First-principles data

formula & case & functional & remark & log10 of the defect diffusion coefficient in cm²/s at 100 °C, with the Fermi level at the CBM and trapping at charge 0 & log10 of the defect diffusion coefficient in cm²/s at 200 °C, with the Fermi level at the CBM and trapping at charge 0 & log10 of the defect diffusion coefficient in cm²/s at 300 °C, with the Fermi level at the CBM and trapping at charge 0 & log10 of the defect diffusion coefficient in cm²/s at 400 °C, with the Fermi level at the CBM and trapping at charge 0 \\
\hline
V_O in a-InGaZnO$_4$ (cooling rate 3 K/ps) & 168-atom model no. 8 & HISS + transition-state theory with r2SCAN prefactors & a learned potential made the glass; not checked against measurements; corrected for the glass's own relaxation & -25.7 & -20.1 & -16.4 & -13.9 \\